Simulation summary

compound & space group & system & functional & remark & upper limit of the stable charge-state range [e] & lowest value of q among the stable charge states [e] \\
\hline
monoclinic Al$_{7}$InN$_{8}$ & Cm & beryllium replacing aluminum, chemically ordered alloy, 4b site, 4 N neighbors, mean bond length 1.89 Å & DD-RSH-CAM & a lower state may be missing; a further charge may be stable; this method missed its lab check & 1 & -1 \\
monoclinic hafnium oxide & P2$_{1}$/c & palladium replacing hafnium & DFT-HSE06 & a further charge may be stable & 0.00 & -4 \\
GeSi3 & P-4m2 & interstitial Mo, an ordered alloy & DD-RSH-CAM & a lower state may be missing; this method missed its lab check & 1 & 0.00 \\
cubic yttrium oxide & - & phosphorus interstitial defect & r2SCAN with HSE06 band edges & a lower state may be missing & 5 & -3 \\